compound & space group & case & method & remark & result & observed \\
\hline
Cu3YMg3 & - & (0001) film, approximately 9 Å thick, indexed in the ordered unit cell, with Zn on the outermost Mg sites & r2SCAN & - & DOS within ~0.2 eV of EF 0.409 states/eV per atom & - \\
ZnCo2Sc & #63 & - & PBEsol & - & DOS within ~0.4 eV of EF 1.096 states/eV per atom; G_Hill 64.84 GPa; polycrystalline Young's modulus (Hill) 170.1 GPa; largest local spin magnetic moment μ_spin 0.000 μB; VRH Poisson's ratio 0.312; aggregate compressional wave velocity VP 5.643 km/s & - \\
ZnGaInO4 & #160 & manganese dopant on a zinc site, 1 of 4 replaced & r2SCAN & doubtful & computed widest band gap in the vicinity of the Fermi level 0.671 eV & undoped ZnGaInO4 (R-3m): band gap 3.5 eV (single crystal) \\
HfSnSi2O8 & Cmmm & neutral O vacancy (next to 2 Si), 24-atom cell, from the pure elements & TPSS & doubtful: it includes the strain energy of another functional's geometry & ΔEf 6.27 eV & - \\
Sr4Ba5 & #139 & neutral strontium vacancy, 27-site supercell, μ_Ba at the Ba-rich limit & r2SCAN & - & ΔEf 0.97 eV & - \\
Al2Ga3P3Sb2 & #44 & (100) facet, 8.1 Å thick film & PBEsol & - & computed Eg (direct) 0.893 eV & - \\
NbTaNa2O6 & #146 & - & DD-RSH-CAM & - & computed band gap 5.29 eV & - \\
Pd4Cu3Sn2 & C2/m & - & r²SCAN+rVV10 & doubtful: it includes the strain energy of another functional's geometry & formation energy per atom -0.35 eV atom⁻¹ & - \\
W2V & #139 & - & r²SCAN+rVV10+SOC & - & computed band gap 0.00 eV & - \\
Al7Ag2La3 & #166 & neutral antisite aluminum on the silver sublattice, cell size N_atoms = 48 & r2SCAN & - & mean radial shift ⟨Δr⟩ of the defect's first neighbours (negative if inward) 0.011 Å; maximum change in position of a host atom 0.023 Å & - \\
AlNiLaMg & #36 & (110) facet, 11.9 Å thick film & HISS+SOC & - & computed band gap 0.00 eV & - \\
CrRb2H5 & #123 & neutral hydrogen vacancy (2-fold site), cell size N_atoms = 32 & revM11 & not the ground state & computed widest band gap in the vicinity of the Fermi level 5.632 eV; computed HOMO-LUMO energy gap ΔEHL 5.632 eV; cell spin magnetic moment 13 μB; largest local spin magnetic moment μ_spin 3.378 μB & - \\
Zr3GeO & #63 & - & SevenNet-0 (machine-learned potential) & - & mean atomic volume 16.9 A^3/atom & - \\
wurtzite-derived CdGeN2 & - & - & PBEsol & - & formation energy per atom -0.07 eV atom⁻¹ & - \\
MoZnF6 & #12 & sheet, 1 ML & HLE17 & - & electron affinity χ 8.52 eV & - \\
In3Ca2 & #43 & magnesium dopant on an indium site (site 1 of 2), 1 of 18 replaced & r2SCAN & - & lattice constant a 10.95 Å; lattice parameter b 16.24 Å; c 6.396 Å; average bond length at the dopant site (10 nearest neighbors) 3.333 Å; per-atom volume change ΔV/V0 0.495 % & - \\